First-principles data

With r2SCAN meta-GGA, we obtain for a Ga atom (neighbours O at 1.75, 1.80 and 1.80 Å; nearest metal Zn at 2.78 Å; 2.29 Å from the defect) at an O vacancy (charge +2; the missing O was bonded to 2 Ga and 1 Zn; nearest metals Ga at 2.3 Å, Ga at 2.8 Å, Zn at 3.4 Å and In at 4.0 Å) in amorphous InGaZnO4 of low density (5.24 g/cm³) (remark: such values missed their lab check; a learned potential made the glass) a C_Q (e²qQ/h) of ⁷¹Ga of 59.9 MHz and an EFG tensor asymmetry of 0.19.